Calculated properties

r²SCAN run on tetragonal K2RbH2F (space group No. 139), -0.75% biaxial strain in the (001) plane finished: ε(0) = 6.8
r2SCAN+D3(BJ) run on trigonal Bi2In2Se5 (space group No. 164) finished: cell volume per atom = 27.0 A^3/atom
r²SCAN run on rhombohedral CrRbF6 (space group No. 148), -2.4% biaxial strain in the (0001) plane finished: magnetic moment per atom = 0.12 μB/atom
GGA-PBEsol run on monoclinic ordered Cd0.6Zn0.4Se0.6S0.2Te0.2 (space group No. 8), +2% uniaxial strain along [010], other dimensions held finished: strain energy per atom = 2.621 meV per atom, σ (uniaxial, tension positive) = 1.596 GPa
r²SCAN run on cubic BiNaRbKF6 (space group No. 216) finished: orientationally averaged effective hole mass (harmonic average) = 5.418 mₑ
GGA-PBEsol run on tetragonal CuFr5O2Po (space group No. 123), +1.5% uniaxial strain along [110] finished: cell volume per atom = 39.1 A^3/atom
non-SCC DFTB (tight binding) run on wurtzite boron nitride, +1.5% shear strain between [11-20] and [1-100] finished: lowest Γ-point phonon frequency excluding acoustic modes (imaginary reported as negative) = 461.4 1/cm
PBEsol+DMFT run on D022 Pd3V (space group No. 139), +2% biaxial strain in the (001) plane, other dimensions held finished: largest long-lived d-shell local moment in the paramagnetic state = 1.329 μ_B, instantaneous d-shell moment (maximum over sites) = 2.323 μ_B, effective mass enhancement = 2.041
AM05 run on orthorhombic PtNb (space group No. 38) finished: electronic DOS in a window of about ±0.2 eV centered on the Fermi energy = 0.975 states/eV per atom
r2SCAN+D3(BJ) run on HfTi2S6 (space group P-31m), -1% biaxial strain in the (0001) plane finished: strain energy per atom = 2.351 meV per atom, average in-plane stress (tensile positive) = -1.900 GPa
PET-OMat-S (machine-learned potential) run on trigonal BiMgKBr6 (space group No. 149) finished: c44 = 4.47 GPa, Voigt-Reuss-Hill Poisson ratio ν_VRH = 0.313, speed of sound (longitudinal, polycrystalline) = 2.264 km s⁻¹, polycrystalline transverse sound velocity = 1.181 km s⁻¹, Debye temperature from elastic constants = 117.9 K
GGA-PBEsol run on rhombohedral Ru2Mo3Cr (space group No. 166) finished: formation energy = 0.29 eV/atom